First-principles data

InGaN2 [Cm, no. 8], (010) facet, d_slab = 6.7 Å by PET-MAD-S 1.6 (machine-learned potential) → surface formation energy 1.52 J/m2
SrCu2Sb2 [P4/nmm, no. 129], (110) facet, d_slab = 4.5 Å by SevenNet-0 (machine-learned potential) → surface formation energy 0.44 J/m2
ε-Ag3Sn, (100) facet, d_slab = 9.6 Å by PET-OMat-S (machine-learned potential) → surface formation energy 0.53 J/m2
hcp Mg [P63/mmc], (10-10) surface, 16.5 Å film by PET-MAD-S 1.6 (machine-learned potential) → surface formation energy 0.69 J/m2; vs measured: Mg (P63/mmc): mean surface energy = 0.79 J/m²
PbBi [P4/mmm, no. 123], (110) facet, d_slab = 12.2 Å by DFT (PBE) (remark: doubtful: it includes the strain energy of another functional's geometry) → surface formation energy 0.29 J/m2
TaNb2N3 [Amm2, no. 38], (010) facet, d_slab = 5.9 Å by DFT (PBE) → surface formation energy 2.87 J/m2
Ru2GeSi [P4/mmm, no. 123], (110) facet, d_slab = 8.3 Å by PET-OMat-S (machine-learned potential) → surface formation energy 1.35 J/m2
Al3NPAs [P3m1, no. 156], (11-20) facet, d_slab = 7.3 Å by PET-OMat-S (machine-learned potential) → surface formation energy 0.33 J/m2
TiSi [Fm-3m, no. 225], (110) facet, d_slab = 5.4 Å by SevenNet-0 (machine-learned potential) → surface formation energy 1.76 J/m2
InGaAsSb [R3m, no. 160], (11-20) facet, d_slab = 6.6 Å by DFT (PBEsol) (remark: doubtful: it includes the strain energy of another functional's geometry) → surface formation energy 0.59 J/m2
Hf3N2 [R3m], (11-20) surface, 4.8 Å film by SevenNet-0 (machine-learned potential) → surface formation energy 1.67 J/m2
Cu2MnSn [Cmcm, no. 63], (001) facet, d_slab = 6.5 Å by MACE-MPA-0 (machine-learned potential) → surface formation energy 0.92 J/m2
PtCu2 [I4/mmm], (100) surface, 6.9 Å film by MEAM (force field) → surface formation energy 1.77 J/m2
Na2HgO2 [I4/mmm, no. 139], (110) facet, d_slab = 7.4 Å by DFT (PBE) → surface formation energy 0.22 J/m2
NbP [P-6m2, no. 187], (11-20) facet, d_slab = 11.5 Å by DFT (PBE) (remark: doubtful: it includes the strain energy of another functional's geometry) → surface formation energy 2.37 J/m2
WHfO4 [Pmn21], (100) surface, 4.6 Å film by DFT (PBE) → surface formation energy 1.59 J/m2
MnFe2Co2 [Imm2], (010) surface, 6.9 Å film by r2SCAN meta-GGA (remark: doubtful: it includes the strain energy of another functional's geometry) → surface formation energy 1.84 J/m2
NiAs-type PtSn [P63/mmc], (11-20) surface, 8.2 Å film by DFT-LDA (remark: doubtful: it includes the strain energy of another functional's geometry) → surface formation energy 1.35 J/m2
HfTi3N2 [Amm2, no. 38], (010) facet, d_slab = 3.5 Å by PET-MAD-S 1.6 (machine-learned potential) → surface formation energy 2.37 J/m2
alpha-GeTe [R3m, no. 160], (11-20) facet, d_slab = 8.4 Å by DFT (PBE) → surface formation energy 0.20 J/m2
CuAl3 [Pm-3m, no. 221], (111) facet, d_slab = 9.0 Å by WC (remark: doubtful: it includes the strain energy of another functional's geometry) → surface formation energy 0.86 J/m2
Sc3InAlN5 [Imm2, no. 44], (010) facet, d_slab = 4.5 Å by DFT (PBE) → surface formation energy 0.91 J/m2
WMo2Si6 [C222, no. 21], (001) facet, d_slab = 13.2 Å by PET-OMat-S+D3(BJ) (machine-learned potential) → surface formation energy 2.41 J/m2
LaRu2P2 [I4/mmm, no. 139], (101) facet, d_slab = 11.3 Å by MACE-MPA-0 (machine-learned potential) → surface formation energy 1.31 J/m2
GaAl [Cmmm, no. 65], (100) facet, d_slab = 10.1 Å by PET-MAD-S 1.6 (machine-learned potential) → surface formation energy 0.72 J/m2
hexagonal NiS, (11-20) facet, d_slab = 8.5 Å by WC (remark: doubtful: it includes the strain energy of another functional's geometry) → surface formation energy 0.64 J/m2
PdCoO2 delafossite, (11-20) facet, d_slab = 7.0 Å by DFT-LDA → surface formation energy 2.02 J/m2
TiMoN [I-4m2, no. 119], (100) facet, d_slab = 4.2 Å by optB88-vdW (remark: doubtful: it includes the strain energy of another functional's geometry) → surface formation energy 1.99 J/m2
CaMg2Bi2 [P-3m1], (11-20) surface, 9.5 Å film by DFT (PBE) (remark: doubtful: it includes the strain energy of another functional's geometry) → surface formation energy 0.51 J/m2
SnGeO4 [Cmmm, no. 65], (100) facet, d_slab = 9.7 Å by rigid-ion Morse (force field) → surface formation energy 2.15 J/m2
MoB2 [P63/mmc], (10-10) surface, 7.6 Å film by DFT-LDA (remark: doubtful: it includes the strain energy of another functional's geometry) → surface formation energy 3.27 J/m2
Pb3C2Ge [P3m1, no. 156], (11-20) facet, d_slab = 3.9 Å by DFT (PBEsol) → surface formation energy 0.38 J/m2